DFT results

| formula | case | theory | remark | result |
|---|---|---|---|---|
| reaction Ni(iPr-dad)* → Ni* + iPr-dad* on Al-terminated Ni2Al3(10-11) | iPr-dad: 1,4-diisopropyl-1,4-diazabutadiene | rev-vdW-DF2 | this method puts whole depositions too far uphill; the surface itself rearranges | surface reaction energy ΔE, each adsorbate in its own cell -0.15 eV |
| Ru(cymene)(chd) adsorbed on Ru(0001) precovered with 7.5 O per nm² | 1.59 nm² cell, chd: 1,3-cyclohexadiene, cymene: p-cymene | r2SCAN+rVV10//rev-vdW-DF2 | the same calculation in rev-vdW-DF2 missed its lab check on clean surfaces; includes a transfer of charge that depends on the cell, and is probably overstated; it binds differently on the clean surface | shift in adsorption energy vs. the clean surface (positive if weaker) 0.83 eV |
| GaN | complex of a Sc-for-Ga substitution and a native N interstitial, charge 0, C1 but nearly Cs symmetry | PBEsol at r2SCAN's lattice | - | N–N bond length at the defect 1.339 Å |
| a free-standing (111) film of 5 cation layers cut from monoclinic (P21/c) Hf0.5Zr0.5O2 | Hf and Zr in alternate planes, with 3 NH3 taken up on each face per 49 Å² cell | r2SCAN+rVV10 | not checked against measurements | mean surface M–(μ_1-NH3) distance 2.40 Å; avg. NH3 Bader charge (at the surface, bound to 1 cation) 0.03 e; average bond length of 2-fold coordinated surface O 2.05 Å; average Bader charge of 2-fold coordinated surface O -1.31 e; average bond length of 3-fold coordinated surface O 2.13 Å; average Bader charge of 3-fold coordinated surface O -1.33 e |
| an O dangling bond (backed by one Hf) with added H near the interface of amorphous HfO2 on monolayer WSe2 | 1.3 Å into the amorphous HfO2 from interface 1 | HISS | one site in one model; includes a wider rearrangement of the stack; the defect moves or rebonds away from this site; a lower structure may be missing; not checked against measurements | E_bind (free H atom reference, >0 = bound), EF = E_VBM of single-layer WSe2 5.08 eV |
| SiO2 on Si(001) (model 3) | Si atom (bonded to 3 Si at 2.35 to 2.46 Å; 2.4 Å from the defect's centre; 2.5 Å into the Si from the interface) at a Si vacancy with added 2 H (charge 0; 3.4 Å into the Si from the interface) in a stack | HSE06 | one small model of the interface | q_IAO(Si) in the ground state -0.08 e |
| amorphous In-Zn-O with In:Zn = 1:2 | In atom (bonded to 5 O at 2.09 to 2.26 Å), defect-free, quenched sample 7 | HSE06 on r2SCAN geometries | such values missed their lab check, which had only other elements; a learned potential made the glass | ¹¹⁵In NMR quadrupolar coupling parameter C_Q -100 MHz |
| Si | complex of Pt at a substitutional site and interstitial H, in its lowest form at each charge | HSE06 | - | ΔE^f (q = 0, hydrostatic, ΔV/V0 = -1.5%) 10 meV; ΔE^f (q = 0, hydrostatic, ΔV/V0 = +1.5%) -10 meV; ΔEf at -2% biaxial strain in the (001) plane, lowest-energy defect orientation, q = 0 -83 meV; change in defect formation energy at -1% strain under uniaxial stress along [110] for charge state 0, most favorable orientation -58 meV; change in defect formation energy at +1% strain under uniaxial stress along [110] for charge state 0, most favorable orientation -47 meV |